Computed values

| formula | symmetry | case | theory | result |
|---|---|---|---|---|
| tetragonal zirconium platinum antimonide (ZrPt5Sb) | P4/mmm | - | DFT (r2SCAN) | average DOS within approximately ±0.2 eV of the Fermi level 0.459 states/eV per atom |
| monoclinic Ta3NbAsSb3 | Cm | - | r²SCAN+SOC | average DOS within approximately ±0.2 eV of the Fermi level 0.223 states/eV per atom |
| tetragonal strontium nickel silicide (SrNi2Si2) | I4/mmm | (001)-plane biaxial strain: -3.6%, cell clamped out of plane | DFT (r2SCAN) | average DOS within approximately ±0.2 eV of the Fermi level 0.559 states/eV per atom; strain energy 33.94 meV atom⁻¹; average in-plane stress (σxx + σyy)/2 (tensile > 0) -9.759 GPa |
| orthorhombic AgGaSn intermetallic | Fmmm | - | DFT (PBEsol) | average DOS within approximately ±0.2 eV of the Fermi level 0.391 states/eV per atom; direction-averaged Drude plasma frequency 7.152 eV; ρ0λ averaged over transport directions 10.25 10⁻¹⁶ Ω m² |